Computed values

compound, case, method, remark, "Fermi level, counted upwards from the conduction band minimum, at which the ion takes two electrons and parts into a neutral O vacancy and a distant ion (charge +1) [eV]"
F on O's site in amorphous InGaZnO4 of low density (5.24 g/cm³), "at an O site originally bonded to Zn at 1.86 Å, Zn at 1.89 Å, In at 2.05 Å", r2SCAN, a learned potential made the glass; not checked against measurements; one site in one model, 0.44
substitutional F on the O site in amorphous Ga-Zn-O (Ga:Zn = 1:2), averaged over sites, HSE06 (relaxed in HSE06), a learned potential made the glass; not checked against measurements, 0.21